- BaThWN4 (space group P21/m): r2SCAN shifted to the HSE06 gap long-wavelength index of refraction 2.36, ε∞ 5.59, real part of the complex refractive index at 589 nm 2.48, long-wavelength birefringence 0.159, Δn at 589 nm 0.192, V-number 16